Calculated properties

Q: What does r2SCAN+rVV10 give for a free-standing (010) slab of monoclinic (P21/c) ZrO₂ with 6 cation layers (uncapped, biaxial strain: +1.5%) (remark: not checked against measurements)?
A: The in-plane normal stress of the equally strained bulk along the 5.21 Å lattice vector (positive in tension) is 3.73 GPa, the in-plane normal stress of the equally strained bulk transverse to the 5.21 Å lattice vector (positive in tension) is 2.51 GPa, the magnitude of the in-plane shear stress along the 5.21 Å cell edge in the bulk crystal at the same strain is 0.88 GPa, the surface stress along the 5.21 Å cell edge (tensile positive) is 2.30 N/m, the surface stress perpendicular to the 5.21 Å cell edge (tensile positive) is 7.36 N/m and the absolute value of the shear surface stress τxy with x parallel to the 5.21 Å lattice vector is 0.37 N/m.